| formula | symmetry | method | resistivity at 300 K [μΩ cm] | observed |
|---|---|---|---|---|
| D022 TiAl3 | I4/mmm | GGA-PBEsol | 10.0 | TiAl3 (I4/mmm): resistivity 20 μΩ cm (film, approximate value) |